Calculated properties

[HSE06] AlN, substitutional Tc on the Al site, charge +2, spin 1, about C3v symmetry, nucleus: Al with 4 N at 1.87 to 1.96 Å, 3.19 Å from the atom with the most spin, mean of 3 alike (remark: the isotropic part lacks core polarization): ²⁷Al isotropic hyperfine coupling constant = 5.90 MHz, axial part b of the aluminum-27 hyperfine interaction (A∥ = A_iso + 2b) = 1.33 MHz
[r2SCAN-D4//ωB97X-D3(BJ)] reactant-side complex (gas-phase protolysis, Ti(OH)3I + H2O → Ti(OH)4 + HI), singlet spin state (remark: not checked against measurements): relative enthalpy at 298 K (vs. separated reactants) = -40.6 kJ mol⁻¹
[r2SCAN molecular dynamics] H-Ge(111) with one Ge-H bond on each topmost Ge atom, recoil ejection of Ge from the surface, out-of-plane outward kick to Ge, recoil energy 11.12 eV, surface bonds 4 Ge-Ge, 2.34 Å below the highest atom, 1.25 nm² cell, T 0 K, one MD run: upward displacement of the Ge atom at 80.44 fs = 3.55 angstrom, upward displacement of the Ge atom at 98.04 fs = 4.05 angstrom, upward displacement of the Ge atom at 117.84 fs = 4.50 angstrom, upward displacement of the Ge atom at 144.24 fs = 5.01 angstrom, upward displacement of the Ge atom at 177.24 fs = 5.53 angstrom
[r2SCAN+rVV10] amorphous SiO_x (x = 1.5) in a supercell of composition Si44O66, reaction Si-O + H2 → Si-H + H-O of one molecule with one Si-O bond, single typical site: bond length 1.6 Å, Si under attack with 4 O neighbors, departing O with 2 Si neighbors and a bond angle of 156° (remark: the glass is a bond-switching model): ZPE correction to the energy of the reactant complex (relative to the isolated molecule and pristine glass) = 0.12 eV